First-principles data

Q: What does PBEsol give for ordered MgS0.25Te0.75 (#8)?
A: The static dielectric constant is 8.0.